crystal & symmetry & case & method & result \\
\hline
rutile SnO2 & P42/mnm & As substituting for O, 3.12% As & r2SCAN & unit-cell edge length a 4.826 Å; c-axis length 3.225 Å; average distance from the dopant site to its 3 nearest neighbors 2.413 Å; relative change in volume per atom 3.553 % \\
tetragonal intermetallic TiMoAl6 & P4/mmm, no. 123 & Si dopant on an Al site (SiAl) (next to 8 Al and 4 Ti), 1 of 24 replaced & r2SCAN & unit-cell edge length a 3.781 Å; c-axis length 8.416 Å; average distance from the dopant site to its 12 nearest neighbors 2.755 Å; relative change in volume per atom -0.609 % \\